Simulation summary

Formula & Case & Functional & Remark & Result \\
\hline
adsorbed Ru(CH2CHCHCH2)(CO)3 on Ru(0001) with preadsorbed CO at 7.5 per nm² & 1.59 nm² cell & rev-vdW-DF2 & this method missed its lab check on clean surfaces & E_ads (negative if bound) -3.15 eV \\
H2S-covered zinc-blende ZnS(110) (one molecule per topmost Zn, degree of dissociation into SH and H equal to 1/3) & band of the scissor of SH2 bonded to Zn (the lower in wavenumber of 2 such; one mode per cell) at the reacting site after the step S-H* + SiMe3(NMe2) → S-SiMe3* + HNMe2, 1.2 nm² cell & rev-vdW-DF2 & the product may have lower forms & harmonic vibrational wavenumber ν̃ 1099 cm^-1 \\
layered hexagonal (held flat) ZnO with Ce on 4.17% of the cation sites and compensating vacancies on 4.17% of the cation sites & stress-free, one quasi-random Zn44Ce2O48 cell & r2SCAN+rVV10 & not checked against measurements & E − Ewz 114.4 meV per formula unit \\
H abstraction from N2H4* forming NH2NH* and H* on Mo(110) functionalized with 2.3 acac per nm² & 1.75 nm² cell, acac: acetylacetonate & r2SCAN+rVV10//rev-vdW-DF2 & the same calculation in rev-vdW-DF2 missed its lab check on clean surfaces' barriers; the layer has a lower arrangement that the search missed; any barrier to entering the layer is left out & transition-state energy relative to the gas-phase reactant -0.83 eV \\